First-principles data

Ta5C3N (space group Cm, monoclinic) by r2SCAN → shear modulus 187 GPa, Young's modulus 466 GPa
Zr2MgN3 (space group Pnma, orthorhombic) by r2SCAN → shear modulus 168 GPa, Young's modulus 404 GPa